- a Si dangling bond (backed by three O) near the interface of SiO2 on Si(001) (model 3), 3.6 Å into the amorphous SiO2 from interface 2, total charge 0, reaction: Si-H + HF → Si-F + H2: RPBE (remark: one path at one site in one model; more than one step, with one saddle converged; not checked against measurements) forward barrier 1.56 eV, reverse barrier 2.41 eV
- Si–N bond cleavage in the silicon nitride cluster model Si(OH)3-NH2 by HF with H3PO4 in aqueous solution, 3 extra explicit H2O, [preassociated etchant] = 1 M, associative mechanism: LC-ωPBE-D3(BJ)/SMD//B3LYP-D4 (remark: this method missed its lab check; ωB97M-V's Si-N barriers are far below those from measured etch rates) Gibbs energy barrier at 25 °C (largest rise from the reactants or any minimum reached first) 31.6 kJ/mol, log10 of the Eyring rate per bond in s⁻¹ (25 °C, 1 mol/L of preassociated etchant) 7.2
- the gas-phase dissociative ionization e⁻ + Ta(NtBu)(NEt2)2 → Ta(NtBu)(NEt2)⁺ (rearranged) + NEt2 + 2 e⁻: r2SCAN-D4//ωB97X-D3(BJ) (remark: not checked against measurements) thermochemical threshold energy at 0 K 9.44 eV
- clean Cu(111) surface, HfI4 adsorbed on a full inhibitor layer of butanethiol (bound by BuSH → C4H9S* + ½ H2; 6.1 per nm²), less one molecule per cell,, 1.48 nm² slab cell, gas phase at 10 Pa: transition-state theory on rev-vdW-DF2//r2SCAN+rVV10 (remark: not checked against measurements; with estimated vibrations) log10 of the equilibrium fractional coverage by the intact molecule, ignoring reactions (250 °C) -9.6